DFT results

At the DFT (r2SCAN) level, SrMn4S8 (space group R-3m) shows a Mn 3d orbital occupancy per atom of 5.2, an EF-referenced center of mass of the occupied Mn 3d partial DOS of -3.89 eV, a S 3p orbital occupancy per atom of 4.8 and an EF-referenced center of mass of the occupied S 3p partial DOS of -3.64 eV.